First-principles data

r²SCAN run on Ca₂Ru₂Al₂B (#139) finished: net magnetic moment μ = 0.00 μB/atom
r2SCAN+rVV10 run on Cu₂BeSiTe₄ (#7) finished: D_calc = 5.67 g/cm³, energy relative to competing phases = 13 meV atom⁻¹, E_coh = 3.56 eV per atom
r²SCAN run on Ga₅O₇(OH) (#186) finished: bulk modulus K = 195 GPa
r²SCAN run on W6AlGe (Pmma) finished: net magnetic moment μ = 0.00 μB/atom
r2SCAN+rVV10 run on Mg₄As₂O (#62) finished: net magnetic moment μ = 0.00 μB/atom
r2SCAN+rVV10 run on RbPt₂IrSe₆ (#12) finished: shear modulus = 16 GPa, Young's modulus = 42 GPa
r²SCAN run on monoclinic ZnSiO₃ pyroxene finished: shear modulus = 52 GPa, Young's modulus = 130 GPa
r²SCAN run on KTi₁₂Sn₂Bi₄Sb₈ (#191) finished: atomic volume = 24.6 Å³ per atom